Computed values

| Formula | Case | Functional | Remark | Result |
|---|---|---|---|---|
| fragmentation of surface-bound Al(N(CH3)2)(Cp) into the adsorbates Al(Cp) and N(CH3)2 on IrAl(110) terminated by aluminum and iridium | - | RPBE//rev-vdW-DF2 | this method puts whole depositions too far uphill | Δ_rE for separately adsorbed species 0.14 eV |
| bond cleavage in MoNF3* yielding MoNF2* and F* on the Mo/N-terminated (001) facet of β-phase Mo2N | - | rev-vdW-DF2 | this method puts whole depositions too far uphill | Δ_rE for separately adsorbed species 0.50 eV |
| the reaction C2H6* → 2 CH3* on Ir(111) | - | optB88-vdW//rev-vdW-DF2 | not checked against measurements | Δ_rE for separately adsorbed species 0.05 eV |
| *SiH2F → *SiHF + *H over Ru(0001) | - | RPBE//rev-vdW-DF2 | not checked against measurements; a bond is so stretched that an adsorbate may be little more than its pieces | Δ_rE for separately adsorbed species -0.16 eV |
| reaction MoO2I2* + Al* → MoO2I* + AlI* on the Mo(321) surface | - | RPBE//rev-vdW-DF2 | this method puts whole depositions too far uphill | Δ_rE for separately adsorbed species 0.05 eV |
| reaction Al(acac)(CH3)* → Al(acac)* + CH3* on Rh(111) | acac: acetylacetonate | optB88-vdW//rev-vdW-DF2 | this method puts whole depositions too far uphill | Δ_rE for separately adsorbed species 0.37 eV |
| surface reaction Al(CH3CH(CH2)CH3)3(ads) + CuCl(ads) → Al(CH3CH(CH2)CH3)3Cl(ads) + Cu(ads) on θ-CuAl2(001) with Al termination | - | RPBE//rev-vdW-DF2 | this method puts whole depositions too far uphill; the surface itself rearranges | Δ_rE for separately adsorbed species -0.08 eV |
| (0001) surface of wurtzite CoO bearing 5.7 bridging OH groups per square nanometre, representing cobalt native oxide | reaction OH* + BuSH → SBu* + H2O (BuSH = butanethiol), 1.40 nm² cell | optB88-vdW//r2SCAN+rVV10 | not checked against measurements; this method nearly closes the oxide's gap | adsorbed-product state energy with respect to the isolated reactants -1.31 eV; ΔE_r for non-interacting reactants going to non-interacting products -0.66 eV; by-product desorption energy 0.65 eV |
| methylated a-SiO2 slab modeling SiOCH, bearing 2.8 Si-CH3 groups and 1.4 OH groups per nm² | reaction O-H* + SiH2(NEt2)2 → O-SiH2(NEt2)* + HNEt2 (SiH2(NEt2)2 = bis(diethylamino)silane), 1.45 nm² cell | rev-vdW-DF2//r2SCAN+rVV10 | not checked against measurements; one patch of a glass that a learned potential made; the slab may have a lower form | adsorbed-product state energy with respect to the isolated reactants -1.10 eV; ΔE_r for non-interacting reactants going to non-interacting products -0.87 eV; by-product desorption energy 0.23 eV |
| amorphous HfO2 with 6.7 OH per nm² | reaction MoCl5 → MoCl4* + Cl* at a full inhibitor layer of ethanol (bound by EtOH + OH* → C2H5O* + H2O; 5.9 per nm²), 1.19 nm² cell | rev-vdW-DF2//r2SCAN+rVV10 | not checked against measurements; a product has no bond to the surface, and might desorb; a surface atom is drawn up, over an unknown barrier; one patch of a glass that a learned potential made | adsorbed-product state energy with respect to the isolated reactants -0.94 eV |
| W(110) at a terrace loading of 0.9 O/nm² | etch step *W + *O → WO(g) (the W is an adatom, and takes O from the terrace), 1.13 nm² cell | RPBE//r2SCAN+rVV10 | not checked against measurements; its electronic state is in doubt | ΔE_rxn including desorption of the products 5.85 eV; E_des of the gaseous product 5.03 eV; energy cost of releasing the gaseous product from its lowest adsorbed form found 5.49 eV |
| the reaction cyclo[C(C)CHCHCHCH]* → CHCHCHC(C)CH* on Ni-terminated δ-Ni2Si(100) (axes b < a < c) | - | rev-vdW-DF2 | not checked against measurements | Δ_rE for separately adsorbed species 0.78 eV |
| SiH2CH3(ads) → SiHCH3(ads) + H(ads) on Si-terminated C54-phase TiSi2(111) | - | RPBE//rev-vdW-DF2 | not checked against measurements | Δ_rE for separately adsorbed species -0.12 eV |
| SiH3SiHSiH3* → SiH3SiH* + SiH3* over the Si-terminated (011) facet of RhSi (MnP-type structure, b < a < c) | - | optB88-vdW//rev-vdW-DF2 | not checked against measurements; an adsorbate has partly split | Δ_rE for separately adsorbed species -0.63 eV |
| *CHCHCCHCH → *CHCHCCHC + *H over Ni(111) | - | rev-vdW-DF2 | not checked against measurements | Δ_rE for separately adsorbed species 0.10 eV |
| reaction CO* → C* + O* on Ru/Si-terminated CsCl-type RuSi(110) | - | optB88-vdW//rev-vdW-DF2 | not checked against measurements | Δ_rE for separately adsorbed species 0.95 eV |
| decomposition of adsorbed CCC to adsorbed C2 and adsorbed atomic carbon on Si-terminated Mo5Si3(110) | - | r2SCAN+rVV10//rev-vdW-DF2 | not checked against measurements | Δ_rE for separately adsorbed species 1.36 eV |
| amorphous Si3N4 functionalized with NH2 (4.3/nm²) and NH (4.3/nm²) | etch step (*N)2(*NH)Si(NH2) + HF(g) + HF(g) → (*N)(*NH)SiF(NH2) + *NH + HF(g) (HF breaking the Si-N back bond (to *N), with a second HF as the proton's relay), at the Si that starts bonded to N at 1.71, N at 1.71, N at 1.81 and N at 1.85 Å, whose 1.81 Å bond breaks, 1.16 nm² cell | HSE06-D3(BJ)//r2SCAN+rVV10 | not checked against measurements; one patch of a glass that a learned potential made; one site of one small amorphous model; the surface is metastable, as it has a lower form | energy of the separated products relative to the separated reactants for the best site found -2.18 eV |
| SiCl2I(a) → SiCl2(a) + I(a) on the Si-terminated (10-12) face of TaSi2 | - | RPBE//rev-vdW-DF2 | not checked against measurements; the surface itself rearranges | Δ_rE for separately adsorbed species -0.24 eV |
| CH3O(a) → HCHO(a) + H(a) on the Si-terminated (110) face of Mo3Si | - | optB88-vdW//rev-vdW-DF2 | not checked against measurements | Δ_rE for separately adsorbed species 0.83 eV |
| Si(110), with one H on each top Si atom | reaction Si-H* + B2H6 → Si-B2H5* + H2, 1.25 nm² cell | ωB97M-V//r2SCAN+rVV10 | not checked against measurements; the gaseous product is hardly bound there | adsorbed-product state energy with respect to the isolated reactants 1.22 eV |
| clean Co(0001) | reaction Ru(EtCp)2 → C14H17Ru* + H* (by C-H scission; Ru(EtCp)2 = bis(ethylcyclopentadienyl)ruthenium) at a full inhibitor layer of ethanol (bound by EtOH → C2H5O* + ½ H2; 5.4 per nm²), less one molecule per cell,, 1.47 nm² cell | rev-vdW-DF2//r2SCAN+rVV10 | not checked against measurements; the reference layer relaxed to a lower form | adsorbed-product state energy with respect to the isolated reactants 0.30 eV |
| amorphous WO3 with 4.1 OH/nm² (model of the native oxide on W) | reaction O-H* + Hf(NMe2)4 → O-Hf(NMe2)3* + HNMe2 (Hf(NMe2)4 = tetrakis(dimethylamido)hafnium) at a full inhibitor layer of bis(dimethylamino)dimethylsilane (bound by SiMe2(NMe2)2 + 2 H* → SiC4H13N* + C2H7N; 2.0 per nm²), less one molecule per cell,, 1.46 nm² cell | optB88-vdW//r2SCAN+rVV10 | not checked against measurements; one patch of a glass that a learned potential made | adsorbed-product state energy with respect to the isolated reactants -1.45 eV; ΔE_r for non-interacting reactants going to non-interacting products -1.79 eV |
| AlH(CH3)2Cl(a) → AlH(CH3)2(a) + Cl(a) on the Al-terminated (110) face of Al3Ta | - | rev-vdW-DF2 | this method puts whole depositions too far uphill | Δ_rE for separately adsorbed species -0.17 eV |